compound, space group, method, enthalpy of mixing ΔH_mix from the Cmmm end members Rh2CuAl3 and Rh2NiAl3 [meV per atom]
Rh4CuNiAl6, C2/m, HISS, 1.250